PBEsol at r2SCAN's lattice predicts that Zn_Ga-Fᵢ in wurtzite gallium(III) nitride (space group P6₃mc, No. 186) (Cs-symmetric defect, net charge -1) has a bond length F-Zn (at the defect) of 1.976 Å.